Ir(111), with a quarter layer of O in fcc hollows (2×2), O atom (bonded to C, and to 2 Ir of the surface) of intact adsorbed HCHO, coverage 0.98 per nm²
functional: r2SCAN+rVV10
remark: at best metastable, as a reacted form is lower
bonded O–C distance: 1.42 Å
oxygen–iridium bond distance to the surface: 2.14 Å
Δz above the uppermost heavy atom of the adsorbate-free surface: 0.6 Å

bare Mo(110) surface, O atom (bonded to C, and to 2 Mo of the surface; one of 2 alike) of intact adsorbed Co(CO)3(NO), coverage 0.89 per nm²
functional: r2SCAN+rVV10
bonded O–C distance: 1.33 Å
closest O–Mo contact distance to the surface: 2.18 Å
longest O–Mo bond length to the surface: 2.28 Å
Δz above the uppermost heavy atom of the adsorbate-free surface: 1.8 Å

bare Cu(111) surface, O atom (bonded to C and Si) of intact adsorbed SiMe(OMe)3, coverage 1.14 per nm²
functional: r2SCAN+rVV10
bonded O–C distance: 1.43 Å
bonded O–Si distance: 1.63 Å
Δz above the uppermost heavy atom of the adsorbate-free surface: 4.5 Å

SiO2(101) (α-cristobalite, single SiOH: 4.9 nm⁻²), O atom (in C3H9O4Si; bonded to C and Si; accepting an H bond from O) of the adsorbed product of the step O-SiMe2(OMe)* + O3 → O-SiMe(OMe)(OOOMe)* (earlier: SiMe2(OMe)2 binds at O-H and loses OMe as MeOH), coverage 0.61 per nm²
functional: r2SCAN+rVV10
remark: the product may have lower forms
bonded O–C distance: 1.43 Å
bonded O–Si distance: 1.64 Å
d(H···A) of the H-bond accepted from O: 1.72 Å
Δz above the uppermost heavy atom of the adsorbate-free surface: 1.6 Å

hydroxylated (001) face of anatase-phase TiO2 bearing 4.7 terminal OH groups per square nanometer, O atom (in CH3O; bonded to C, and to Ti of the surface; accepting an H bond from O) of the adsorbed product of the step OH* + MeOH → OMe* + H2O, coverage 0.78 per nm²
functional: r2SCAN+rVV10
remark: the real surface's full reconstruction is left out; the product may have lower forms
bonded O–C distance: 1.43 Å
oxygen–titanium bond distance to the surface: 1.83 Å
d(H···A) of the H-bond accepted from O: 1.59 Å
Δz above the uppermost heavy atom of the adsorbate-free surface: 0.0 Å

bare W(110) surface, O atom (bonded to C, and to 2 W of the surface) of intact adsorbed butanal, coverage 0.88 per nm²
functional: r2SCAN+rVV10
bonded O–C distance: 1.44 Å
closest O–W contact distance to the surface: 2.07 Å
longest O–W bond length to the surface: 2.26 Å
Δz above the uppermost heavy atom of the adsorbate-free surface: 1.6 Å

uncovered (111) face of Y2O3 in its bixbyite form, O atom (in C5H7O2; bonded to C, and to Y of the surface) of reacted acetylacetone (enol) (split into C5H7O2 (on Y) and H (on O)), coverage 0.52 per nm²
functional: r2SCAN+rVV10
remark: other products may be lower
bonded O–C distance: 1.26 Å
oxygen–yttrium bond distance to the surface: 2.42 Å
Δz above the uppermost heavy atom of the adsorbate-free surface: 0.7 Å

adsorbate-free cubic-phase TaN(100) with structural distortion, O atom (bonded to C, and to Ta of the surface) of intact adsorbed EtCOOH, coverage 0.65 per nm²
functional: r2SCAN+rVV10
remark: the thin slab distorts; the surface is metastable, as it has a lower form; at best metastable, as a reacted form is lower
bonded O–C distance: 1.34 Å
oxygen–tantalum bond distance to the surface: 2.09 Å
Δz above the uppermost heavy atom of the adsorbate-free surface: 1.5 Å

hydroxylated α-Al2O3(0001) surface with 15.3 bridging OH groups per nm², O atom (in C4H10AlO4; bonded to C and Al; accepting 2 H bonds from O) of the adsorbed product of the step O-AlMe(OiPr)* + O3 → O-AlMe(OCMe2-OOOH)* (earlier: AlMe2(OiPr) monomer binds at O-H and loses Me as CH4), coverage 0.73 per nm²
functional: r2SCAN+rVV10
remark: the product may have lower forms
bonded O–C distance: 1.38 Å
bonded O–Al distance: 1.84 Å
shortest H-bond length H···A (accepted from O): 1.74 Å
Δz above the uppermost heavy atom of the adsorbate-free surface: 2.1 Å